[DFT-HSE06] corundum (Al2O3), Ru_i, charge 0, spin 1, about S6 symmetry, nucleus: O with 4 Al at 1.86 to 1.98 Å, 4.68 Å from the atom with the most spin, mean of 6 alike (remark: the ground state is unsure): isotropic ¹⁷O hyperfine coupling a = -1.62 MHz, axial ¹⁷O hyperfine coupling b (A∥ = a + 2b) = -0.23 MHz, quadrupole coupling eQVzz/h of ¹⁷O = 2.33 MHz, field-gradient asymmetry η = 0.62, net spin on the atom (in its Voronoi cell) = 0.002 electrons, net p spin on the atom (in its PAW sphere) = 0.001 electrons
[DFT-r2SCAN] SiC in P6_3mc, substitutional Ni on the Si site at the C core of the basal 90° Shockley partial dislocation, 4H polytype, Burgers vector 1/3⟨1-100⟩, line along ⟨11-20⟩, glide plane (0001), core structure: glide set, with the single-period reconstruction, one defect per 12.3 Å of line: distance from Ni to its nearest atom (at the core, charge 0) = 1.86 Å, Löwdin charge of Ni (at the core, charge 0) = 1.03 e, Hirshfeld moment of Ni (at the core, charge 0) = 1.03 μB, distance of its best site from the core's centre (charge 0) = 1.6 Å, excess Voronoi volume of its best site in the clean core (charge 0) = 2.7 %
[rev-vdW-DF2] fluorine abstraction from adsorbed Al(N(CH3)2)2F by the aluminum/ruthenium-terminated (110) face of RuAl to leave Al(N(CH3)2)2 and F on the surface: Al-F distance in the transition state (breaking bond) = 2.45 Å, magnitude of the transition state's imaginary frequency (rigid slab) = 110 cm-1, net Bader charge on the adsorbate in the transition state = -0.15 e, zero-point correction to the forward barrier = -0.07 eV
[r²SCAN+rVV10] Si0.5Ge0.5(100)-p(2×2) (clean, asymmetric-dimer model), C atom (in C5MoO5; bonded to O and Mo; one of 5 alike) of reacted Mo(CO)6 (split into C5MoO5 (on Ge and Si) and CO (on Si)), coverage 0.82 per nm² (remark: one random arrangement of the alloy; other products may be lower): bond length C-O = 1.14 Å, bond length C-Mo = 2.06 Å, height above the adsorbate-free surface's top heavy atom = 2.3 Å